{"formula": "amorphous SiO2 with 4.1 OH per nm²", "case": "reaction O-H* + Ru(EtCp)2 → O-Ru(EtCp)* + EtCpH (Ru(EtCp)2 = bis(ethylcyclopentadienyl)ruthenium) at a full inhibitor layer of benzotriazole (bound by benzotriazole + OH* → C6H4N3* + H2O; 2.1 per nm²), 1.45 nm² cell", "xc": "r²SCAN+rVV10", "remark": "an unconfirmed saddle; one patch of a glass that a learned potential made; the slab has a lower form", "Bader charge of the reacting O atom at the transition state [e]": -1.44, "Bader charge of the reacting H atom at the transition state [e]": 0.43, "Bader charge of the reacting Ru atom at the transition state [e]": 0.78, "Bader charge of the reacting C atom at the transition state [e]": -0.20}
{"formula": "bare Rh(111) slab", "case": "S atom (bonded to 3 Rh of the surface) of reacted H2S (split into S (on Rh) and 2 × H (on Rh)), surface coverage 1.01 nm⁻²", "xc": "r²SCAN ΔSCF on r²SCAN+rVV10 geometries", "remark": "other products may be lower", "core-level S 2p3/2 binding energy (from the Fermi level, calibrated to one measured line) [eV]": 161.64}
{"formula": "polar orthorhombic (Pca21) Hf0.5Zr0.5O2 with La on 3.12% of the cation sites, Ga on 3.12% of the cation sites and compensating vacancies on 1.56% of the O sites", "case": "stress-free, one quasi-random Hf15Zr15LaGaO63 cell, uniform polarization reversal with oxygen crossing the cation planes, through Pbcm", "xc": "DFT (LDA)", "remark": "not checked against measurements", "switching barrier [meV per formula unit]": 137.1, "energy of the reversed state relative to the start, with the dopants left in place [meV per formula unit]": 1.4, "spontaneous polarization (half the charge switched along c) [μC/cm²]": 66.7}
{"formula": "hydroxylated m-ZrO2(-111) surface (4.5 bridging OH/nm²)", "case": "MoCl5 adsorbed on a full inhibitor layer of acetylacetone (enol) (bound by Hacac + OH* → C5H7O2* + H2O; 3.0 per nm²), slab cell with a surface area of 1.33 nm²", "xc": "r²SCAN+rVV10", "remark": "the adsorbed precursor is ionized, so this holds only at about one per cell", "shortest distance from the molecule's Cl to the surface's H [Å]": 2.45, "height of the precursor's Mo above the undisturbed layer's top heavy atom [Å]": 1.1, "net Bader charge of the adsorbed molecule [e]": -0.43}
{"formula": "gaseous BaMe2⁻", "case": "doublet, anion of: dimethylbarium", "xc": "ωB97X-D3(BJ)", "Ba-C distance (center to ligand) [Å]": 2.707, "C-Ba-C angle [degrees]": 111}
{"formula": "diamond (C)", "case": "B-Al pair (BC–AlC), charge 0, C3v symmetry, local vibrational mode: the only one, 2-fold degenerate", "xc": "DFT (r2SCAN)", "harmonic wavenumber [cm-1]": 1376, "harmonic wavenumber (from the fewer displacements used to compare functionals) [cm-1]": 1379, "harmonic wavenumber (¹⁰B in place of ¹¹B at the defect's B) [cm-1]": 1397}
{"formula": "MgZn2-type KAu2", "case": "relaxed using the r2SCAN functional", "xc": "LAK", "ballistic conductance per area (across the (0001) plane) [×10¹⁵ S/m²]": 0.302, "ballistic conductance per area (across the (10-10) plane) [×10¹⁵ S/m²]": 0.337, "ballistic conductance per area (across the (11-20) plane) [×10¹⁵ S/m²]": 0.352, "ballistic conductance per area (across the (10-11) plane) [×10¹⁵ S/m²]": 0.381}
{"formula": "the reaction chain-C6* → CCCCC* + C* on Si-terminated Mo3Si(110)", "case": "chain-C6: a chain of bare carbon atoms", "xc": "rev-vdW-DF2", "C-C distance in the transition state (breaking bond) [Å]": 2.11, "magnitude of the transition state's imaginary frequency (rigid slab) [cm-1]": 240, "net Bader charge on the adsorbate in the transition state [e]": -5.11, "zero-point correction to the forward barrier [eV]": -0.06}
{"formula": "the reaction AlH3* → AlH2* + H* on Al/Ir-terminated IrAl(110)", "xc": "RPBE//rev-vdW-DF2", "remark": "this method puts whole depositions too far uphill; a bond is so stretched that an adsorbate may be little more than its pieces", "reaction energy (each species adsorbed separately) [eV]": -0.21}
{"formula": "CH3F adsorbed on the (010) surface of NiSi with mixed Ni/Si termination (lattice parameters b < a < c)", "xc": "detailed balance with unit sticking on r²SCAN+rVV10//rev-vdW-DF2", "remark": "the same calculation in rev-vdW-DF2 missed its lab check on binding energies", "log10 of the desorption rate constant in s⁻¹ (200 °C)": 11.6, "log10 of the desorption rate constant in s⁻¹ (300 °C)": 11.9, "log10 of the desorption rate constant in s⁻¹ (400 °C)": 12.1}
{"formula": "a shorted capacitor of polar (Pca21) HfO2 (001) between Nb-ended NbN(111) electrodes", "case": "8 cation planes thick, rock-salt NbN strained to fit the film, abrupt single-domain model, polarization counted from cubic fluorite, planes counted from the interface that the polarization points away from", "xc": "r²SCAN+rVV10", "remark": "not checked against measurements", "mean cation Bader charge in cation plane 1 [e]": 2.32, "mean cation Bader charge in cation plane 2 [e]": 2.65, "mean cation Bader charge in cation plane 3 [e]": 2.65, "mean cation Bader charge in cation plane 4 [e]": 2.65, "mean cation Bader charge in cation plane 5 [e]": 2.65, "mean cation Bader charge in cation plane 6 [e]": 2.65}
{"formula": "2×1-reconstructed (100) face of silicon with each row consisting of identically oriented OH–Si–Si–H dimers", "case": "band of the symmetric C-H stretch of CH3 bonded to N (3 modes per cell) at the reacting site after the step O-H* + Hf(NEtMe)4 → O-Hf(NEtMe)3* + HNEtMe, A_cell = 1.2 nm²", "xc": "DFT-PBEsol", "remark": "not checked against measurements; the product may have lower forms", "infrared intensity (per cell, field normal to the surface) [km/mol]": 20}